RhRu₂La₆ (space group C2/m, No. 12) was studied in r2SCAN, where its mean atomic volume equals 31.3 Å^3/atom.